Computed values

Formula & Space group & Case & Theory & Remark & Electron effective mass [m_e] & measured \\
\hline
orthorhombic AlGa6PSb6 & Imm2 & -2% biaxial strain in the (001) plane & HSE06 & doubtful & 0.15 & - \\
cubic ordered PbHf0.5Ti0.5O3 & Fm-3m & - & r²SCAN & doubtful & 0.85 & - \\
triclinic C4H8N10O8 & P-1 & - & HSE06+D3(BJ) & doubtful & 4.06 & - \\
hexagonal barium lead oxide BaPb3O4 & P-62c & - & r²SCAN & - & 0.34 & - \\
orthorhombic ordered Cd0.5Hg0.5S0.5Se0.5 & Ima2 & - & r²SCAN & doubtful: the gap is so narrow that the bands may be inverted & 0.04 & - \\
tetragonal cesium tantalum selenide Cs3TaSe4 & I-42m & - & rSCAN & - & 0.93 & - \\
trigonal Ag2C2MgO6 & P-3 & - & mBEEF & - & 0.65 & - \\
orthorhombic PbS2Se2Zn3 & Cmm2 & - & PBEsol+D3(BJ) & doubtful: it relaxed to a cell whose proportions differ from the given one's by over 8% & 0.23 & - \\
CaCu2Te2 & P-3m1 & - & PBEsol & - & 0.42 & - \\
CdZrN2 & P3m1 & - & r²SCAN & - & 0.28 & - \\
CdPb4S3Se2 & I4/mmm & - & PBEsol & - & 0.27 & - \\
hexagonal O2Si & P6322 & -3% uniaxial strain along [1-100] & TM & doubtful: the cells may differ in a second way, such as a distortion that only some of them made, so their differences needn't come from the stated change & 0.57 & O2Si (amorphous): electron mass 0.5 m_e (film, tunnelling effective mass, thermally grown thin oxide, Fowler-Nordheim tunnelling) \\
rhombohedral KLaSeTe & R3m & - & PBEsol & - & 0.59 & - \\
monoclinic AsCuLi2S4 & Pc & - & PBEsol & - & 0.87 & - \\
rhombohedral Cd2Pb3S3Se2 & R-3m & - & AM05 & doubtful & 0.16 & - \\
monoclinic Ba2O8Si3 & P21 & - & PBEsol+D3(BJ) & - & 0.44 & - \\
rhombohedral BrCsF2 & R-3m & - & r²SCAN & - & 1.29 & - \\
Rb3CoH6 & Fm-3m & - & r²SCAN & - & 0.73 & - \\
rhombohedral I6KMnSnTl & R3 & - & r²SCAN & - & 0.41 & - \\
NaHg2GaS4 & I-42m & +2.25% biaxial strain in the (001) plane, other dimensions held & r²SCAN & - & 0.14 & - \\
ordered W0.5Mo0.5O3 & - & freestanding sheet, -0.8% biaxial strain in its plane & LDA+SOC & - & 0.52 & - \\
triclinic HLi2PS4 & P1 & - & LDA & - & 1.11 & - \\
monoclinic C2I4O2Pt2 & C2/c & at 4 GPa & rVV10 & - & 0.98 & - \\
monoclinic ordered Ba0.75Sr0.25PdTe & C2 & +0.75% biaxial strain in the (010) plane & PBEsol & doubtful: the gap is so narrow that the bands may be inverted & 0.14 & - \\
triclinic C8H8OSe2 & P-1 & - & rVV10 & doubtful & 3.92 & - \\
CsInSnF6 & P312 & - & PBEsol & doubtful & 1.81 & - \\
tetragonal rubidium lithium gold hydride Rb2LiAuH6 & I4/mmm & - & r²SCAN & - & 0.95 & - \\
triclinic C22H10Cl4N2 & P-1 & at 3 GPa & optB88-vdW & - & 1.46 & - \\
tetragonal AgCu2InSe4Ti & P-42m & - & PBEsol & - & 0.67 & - \\
orthorhombic barium zirconium titanium oxide Ba3ZrTi2O9 & Pmm2 & +3% biaxial strain in the (010) plane & PBEsol & - & 0.79 & - \\
MgLa2SnO6 & R-3 & - & SCAN & - & 0.82 & - \\
monoclinic C6N6Se3 & P21 & at 2 GPa & GLLB-SC & - & 1.99 & - \\